r2SCAN shifted to the HSE06 gap gives Li₂PbSiS₄ (space group I4̄2m) an onset of direct absorption at 1 per μm of 3.10 eV, a computed onset above band gap of 0.05 eV, an onset of direct absorption at 10 per μm of 3.24 eV, a direct absorption at 589 nm of 0.00 per μm and an efficiency of an ideal solar cell 0.5 μm thick by direct absorption of 3.4 %.

r2SCAN+U predicts that Tl2Mn(SeO4)2·6H2O (space group P21/c) has an energy above hull of 3 meV/atom, a density of 3.91 g/cm³ and a formation energy with spin-orbit coupling of -1.108 eV/atom. As measured, Tl2Mn(SeO4)2·6H2O (P21/c) has a density of 3.833 g/cm³ (single crystal, 293 K).